First-principles data

Within TASK, a C vacancy near the interface of SiO2 on the polar faces of 4H-SiC (model 3) (5.8 Å into the 4H-SiC from interface 2, the C face, (000-1), of 4H-SiC against SiO2, at a site bonded to 4 Si) (remark: one site in one model; shallow levels aren't counted) is found to have a stable charge state q at E_F = E_V (4H-SiC) of 2 e and a stable charge state for E_F at the 4H-SiC conduction band minimum of -2 e.